[transition-state theory on r²SCAN+rVV10 (no better than guessing on published processes)] natively oxidized Cu (modeled by Cu2O(100), 5.6 μ-OH/nm²) vs amorphous SiO2 (4.1 OH/nm²), initial uptake of tricarbonyl(trimethylenemethane)ruthenium after the inhibitor butylphosphonic acid (100 Pa; a layer with a one-molecule gap in each cell wherever it stays), p_precursor = 10 Pa (remark: this method missed its lab check on sticking probabilities; first steps on ideal surfaces, not a film's selectivity; one patch of a glass that a learned potential made; the reference surface relaxed to a lower form; the slab has a lower form; this approach missed its lab check on selectivity; uptake on SiO2 may be too high; uptake on oxidised Cu is rough): log₁₀ of the uptake selectivity ratio, oxidized Cu over SiO2, at 150 °C = -22.5, log₁₀ of the uptake selectivity ratio, oxidized Cu over SiO2, at 250 °C = -18.1, log₁₀ of the uptake selectivity ratio, oxidized Cu over SiO2, at 350 °C = -15.2